First-principles data

V4AuAlC2 in P-6m2, neutral Au-on-Al antisite, 32-atom cell, from the pure elements / r²SCAN / ΔE_f: 0.4 eV